Calculated properties

Calculations on an O atom (neighbours Ga at 1.92 Å (which has 5 O), In at 2.11 Å (6 O), In at 2.14 Å (6 O), In at 2.63 Å (6 O); 2.02 Å from the defect) at an O vacancy (charge +1; the missing O was bonded to 3 In and 1 Ga; nearest metals Ga at 1.7 Å, In at 1.9 Å, In at 2.4 Å, In at 3.2 Å and Ga at 3.4 Å) in amorphous oxide of In and Ga in the atomic ratio 3:1 with r²SCAN (remark: a learned potential made the glass; it may ionize in a larger cell; this form is never the stable one in HSE06) yield a net s spin on the atom (in its PAW sphere) of 0.005 electrons and a net p spin on the atom (in its PAW sphere) of 0.037 electrons.